Calculated properties

Formula; Case; Functional; Remark; Saddle-point energy relative to the isolated reactants [eV]
non-crystalline HfO2 with 6.7 surface OH groups per square nanometer; "reaction [C6H6O3P]* + HfCl4 → Cl* + [C6H6O3P]HfCl3* at a full inhibitor layer of phenylphosphonic acid (bound by PhPO3H2 + OH* → PC6H5O3* + H* + H2O; 3.3 per nm²), simulation cell cross-section 1.19 nm²"; HSE06-D3(BJ)//r2SCAN+rVV10; "not checked against measurements; one patch of a glass that a learned potential made; the top may be a constrained point on the way into the layer; the top of the way in, as none of the reaction's own was located"; -0.62